Simulation summary

crystal & system & theory & remark & result \\
\hline
α-cristobalite SiO2(101) with 4.9 single silanols per nm² & etch step (*O)3Si(CH3) + H(g) → (*O)3Si(CH2•) + H2(g) (H• taking H), 1.63 nm² cell & transition-state theory on HSE06-D3(BJ)//r²SCAN+rVV10 with a CCSD(T) cluster correction & this method missed its lab check on barriers; semilocal DFT tends to lower or remove radicals' barriers & log10(r/s⁻¹) for barrier crossing per vacant site from the gas at 1 Torr and 25 °C -1.6; log10(r/s⁻¹) for barrier crossing per vacant site from the gas at 1 Torr and 250 °C 1.4; log10(r/s⁻¹) for barrier crossing per vacant site from the gas at 1 Torr and 600 °C 3.0 \\
otherwise H-covered Si(110) & reaction GeH3Cl(g) → GeH3* + Cl* (dissociative adsorption) at two bonded surface atoms (bare Si and bare Si), 1.25 nm² cell & transition-state theory on RPBE//r²SCAN+rVV10 & r2SCAN+rVV10 missed its lab check on barriers & log10(rate/s⁻¹) per free site from the gas at 1 Torr, 400 °C -0.7; log10(rate/s⁻¹) per free site from the gas at 1 Torr, 600 °C -0.1; log10(rate/s⁻¹) per free site from the gas at 1 Torr, 800 °C 0.3; log10(rate/s⁻¹) per free site from the gas at 1 Torr, 1000 °C 0.6 \\
Si0.5Ge0.5(100)-(2×1), with one H on each dimer atom & etch step (*Si)2Ge(OH)2 + H2O(g) → (*Si)Ge(OH)3 + *SiH (H2O breaking the Ge-Si back bond; once the site has reacted with 1 H2O), at the Ge that starts bonded to O at 1.79, O at 1.80, Si at 2.40 and Si at 2.41 Å, whose 2.41 Å bond breaks, 1.22 nm² cell & transition-state theory on HSE06-D3(BJ)//r²SCAN+rVV10 with a CCSD(T) cluster correction & r2SCAN+rVV10 missed its lab check on barriers; one random arrangement of the alloy & log10(r/s⁻¹) for barrier crossing per vacant site from the gas at 1 Torr and 25 °C -22.9; log10(r/s⁻¹) for barrier crossing per vacant site from the gas at 1 Torr and 250 °C -12.4; log10(r/s⁻¹) for barrier crossing per vacant site from the gas at 1 Torr and 600 °C -6.6; log base 10 of the per-second reaction rate constant of the adsorbed species at 25 °C -18.8; log base 10 of the per-second reaction rate constant of the adsorbed species at 250 °C -5.6; log base 10 of the per-second reaction rate constant of the adsorbed species at 600 °C 1.5 \\
bare (0001) surface of α-Al$_{2}$O$_{3}$ & etch step NF3(g) → F (on 1 Al) + NF2 (on 1 O) (NF3 breaking its N-F bond), lateral cell area of 1.37 nm² & transition-state theory on HSE06-D3(BJ)//r²SCAN+rVV10 & not checked against measurements; a lower path may exist & log10(rate/s⁻¹) per free site, from the gas at 1 Torr and 25 °C 3.9; log10(rate/s⁻¹) per free site, from the gas at 1 Torr and 250 °C 3.2; log10(rate/s⁻¹) per free site, from the gas at 1 Torr and 600 °C 3.0; log10 of the kinetic constant in s⁻¹ for the adsorbed molecule passing over the barrier at 25 °C 6.8; log10 of the kinetic constant in s⁻¹ for the adsorbed molecule passing over the barrier at 250 °C 9.6; log10 of the kinetic constant in s⁻¹ for the adsorbed molecule passing over the barrier at 600 °C 11.1 \\
a-HfO$_{2}$ with an areal fluorine density of 6.7×10¹⁴ cm⁻² & ligand transfer F* + NbCl5 → Cl* + NbFCl4, which hands Cl to a top Hf atom (originally bonded to 5 F and 1 O), lateral cell area of 1.19 nm² & transition-state theory on r²SCAN+rVV10 & this method missed its lab check on barriers; a higher saddle may lie on the way; a lower path may exist; one patch of a glass that a learned potential made; the barrier may be largely the molecule's release from another site; the products lie above the transition state; the surface is metastable, as it has a lower form & log10(rate/s⁻¹) per free site, from the gas at 1 Torr and 350 °C 4.1; log10 of the kinetic constant in s⁻¹ for the adsorbed molecule passing over the barrier at 150 °C 2.7; log10 of the kinetic constant in s⁻¹ for the adsorbed molecule passing over the barrier at 250 °C 4.6; log10 of the kinetic constant in s⁻¹ for the adsorbed molecule passing over the barrier at 350 °C 5.9 \\
4H-SiC(0001), with one OH on each top Si atom & etch step (*C)3Si(OH) + HCl(g) → (*C)3SiCl + H2O(g) (HCl replacing OH), 0.98 nm² cell & transition-state theory on HSE06-D3(BJ)//r²SCAN+rVV10 & r2SCAN+rVV10 missed its lab check on barriers; on the hexagonally stacked one of this polytype's two terraces; the saddle may be that of another motion & log10(r/s⁻¹) for barrier crossing per vacant site from the gas at 1 Torr and 25 °C -38.6; log10(r/s⁻¹) for barrier crossing per vacant site from the gas at 1 Torr and 250 °C -20.8; log10(r/s⁻¹) for barrier crossing per vacant site from the gas at 1 Torr and 600 °C -11.3; log base 10 of the per-second reaction rate constant of the adsorbed species at 25 °C -33.8; log base 10 of the per-second reaction rate constant of the adsorbed species at 250 °C -14.0; log base 10 of the per-second reaction rate constant of the adsorbed species at 600 °C -3.4 \\
otherwise clean GaAs(001)-β2(2×4) & reaction H2(g) + Cl* → H* + HCl(g) (exchange with a surface group; the molecule's H atom bonds to the surface group's Cl atom, and the rest of the molecule stays on the surface) at a surface Ga atom at the trench's edge, a neighbouring As bears H, 2.55 nm² cell & transition-state theory on r²SCAN+rVV10 & not checked against measurements & log10(rate/s⁻¹) per free site from the gas at 1 Torr, 400 °C -7.0; log10(rate/s⁻¹) per free site from the gas at 1 Torr, 550 °C -5.0; log10(rate/s⁻¹) per free site from the gas at 1 Torr, 700 °C -3.7 \\
Ge(100)-(2×1):H, one H per surface dimer atom & reaction Ge-H* + MoO2Cl2 → Ge-MoO2Cl* + HCl (ligand exchange on a hydrogen-ended surface), 1.28 nm² slab cell & transition-state theory on HSE06-D3(BJ)//r²SCAN+rVV10 with a ωB97M-V cluster correction & not checked against measurements & log10(rate/s⁻¹) per free site from the gas at 1 Torr, 100 °C -7.9; log10(rate/s⁻¹) per free site from the gas at 1 Torr, 200 °C -6.0; log10(rate/s⁻¹) per free site from the gas at 1 Torr, 300 °C -4.7; log10(rate/s⁻¹) per free site from the gas at 1 Torr, 400 °C -3.8; log10[k(100 °C)/s⁻¹], starting from the adsorbed state -3.9; log10[k(200 °C)/s⁻¹], starting from the adsorbed state -0.4 \\
beta-Si$_{3}$N$_{4}$ (0001) surface, 6.0 NH$_{2}$/nm² + 6.0 NH/nm² & reaction N-Hf(NMe2)3* + NH3 → N-Hf(NH2)(NMe2)2* + HNMe2 (co-reactant's ligand exchange; following N-H* + Hf(NMe2)4 → N-Hf(NMe2)3* + HNMe2; the grafted Hf is bonded to one NH and one NH2 of the surface), 1.50 nm² slab cell & transition-state theory on r²SCAN+rVV10 & this method missed its lab check on barriers & log10(rate/s⁻¹) per free site from the gas at 1 Torr, 100 °C 0.1; log10(rate/s⁻¹) per free site from the gas at 1 Torr, 200 °C 0.5; log10(rate/s⁻¹) per free site from the gas at 1 Torr, 300 °C 0.8; log10(rate/s⁻¹) per free site from the gas at 1 Torr, 400 °C 1.0; log10[k(100 °C)/s⁻¹], starting from the adsorbed state 2.1; log10[k(200 °C)/s⁻¹], starting from the adsorbed state 4.4 \\
bare α-MoO3(010) & etch step ClF3(g) → ClF2 (on 1 O) + F (on 1 Mo) (ClF3 breaking its Cl-F bond), 1.29 nm² cell & transition-state theory on HSE06-D3(BJ)//r²SCAN+rVV10 & not checked against measurements; the slab may be too thin & log10(rate/s⁻¹) per free site, from the gas at 1 Torr and 25 °C -8.8; log10(rate/s⁻¹) per free site, from the gas at 1 Torr and 250 °C -4.9; log10(rate/s⁻¹) per free site, from the gas at 1 Torr and 600 °C -2.6; log10 of the kinetic constant in s⁻¹ for the adsorbed molecule passing over the barrier at 25 °C -0.6; log10 of the kinetic constant in s⁻¹ for the adsorbed molecule passing over the barrier at 250 °C 4.5 \\